Computed values

- In5 N4 Sb1 in I-4, tetragonal: DFT (r2SCAN) volume 18.3 A^3/atom
- Ba2 H7 Mn1 in Cm, monoclinic: DFT (PBEsol) volume 12.7 A^3/atom
- ordered Sr0.5Ca0.5Au in Fm-3m, cubic: DFT (PBEsol) volume 24.7 A^3/atom
- Ag1 C1 Y2 in R-3m, rhombohedral: MACE-MPA-0 (machine-learned potential) volume 21.5 A^3/atom
- MgZn3O4 in P-43m, -1.5% uniaxial strain along [001]: MACE-MPA-0 (machine-learned potential) volume 12.3 A^3/atom
- ordered CaAg3Al0.5Ga1.5 in P-6m2, hexagonal: hybrid DFT (HSE06) volume 20.2 A^3/atom
- Cu2 Mg1 Se3 Sn1 Te1 in Cm, monoclinic: DFT (r2SCAN) volume 25.4 A^3/atom
- ordered In0.5Al0.5P in P3m1, trigonal, ε_biax = -1.5% in the (0001) plane: DFT (PBEsol) volume 22.3 A^3/atom